When Ti2NaCl6 (space group C2/m, no. 12) is calculated with r2SCAN+U+rVV10, the formation energy from the elements is -1.95 eV atom⁻¹.

When EuPF7 (space group Cm, no. 8) is calculated with r2SCAN+rVV10 (remark: the magnetic order is undecided), the net magnetic moment μ is 0.78 μ_B/atom.

We ran G0W0 from r2SCAN on Li2WO4·H2O (space group P2/c, no. 13) and found that its calculated difference between the direct and fundamental G0W0 band gaps without excitonic effects is 0.06 eV.

We ran r2SCAN+U on CoFeO4H2 (space group P21/c, no. 14) and found that its average volume per atom is 7.6 Å^3/atom.

When Rh3Mn2MgO8 (space group R-3m, no. 166) is calculated with r2SCAN, the net magnetic moment μ is 0.00 μ_B/atom.

We ran r2SCAN on RhEuAs (space group I41md, no. 109) and found that its crystal density is 8.48 g/cm3, its cohesion energy is 4.55 eV atom⁻¹ and its DOS at the Fermi level is 1.00 per eV per atom.

When ThNiP (space group P63/mmc) is calculated with r2SCAN, the net magnetic moment μ is 0.00 μ_B/atom.

We ran r2SCAN on CeSbSe (space group P4/nmm) and found that its average volume per atom is 27.4 Å^3/atom.

We ran PBE on YSbF8 (space group P42/mmc, no. 131) and found that its average volume per atom is 20.8 Å^3/atom.

We ran r2SCAN on Cr3B (space group Pm-3n) and found that its shear modulus is 175 GPa and its Young's modulus (Y) is 440 GPa.

When scheelite-type rubidium metaperiodate is calculated with r2SCAN, the crystal density is 4.01 g/cm3, the energy relative to competing phases is 93 meV/atom and the cohesion energy is 2.98 eV atom⁻¹. Experimentally, it has a density of 3.918 g/cm³ (tetragonal, given as specific gravity).

We ran r2SCAN+rVV10 on PbCsBr2Cl (space group P4/mmm, no. 123) and found that its crystal density is 4.56 g/cm3, its energy relative to competing phases is 35 meV/atom and its cohesion energy is 3.20 eV atom⁻¹.

When LiCo7 (space group Im-3m) is calculated with r2SCAN, the net magnetic moment μ is 1.61 μ_B/atom.

When Al2LiB2 (space group R-3m, no. 166) is calculated with r2SCAN, the formation energy from the elements is -0.09 eV atom⁻¹.

We ran HSE06 on CrOCl (chromium(III) oxide chloride) (space group Pmmn, no. 59) and found that its calculated Eg^dir is 3.52 eV. In the lab, CrOCl (Pmmn) shows a band gap of 2.8 eV (bulk).

We ran r2SCAN+U on WCr7O12 (space group R-3, no. 148) and found that its net magnetic moment μ is 0.00 μ_B/atom.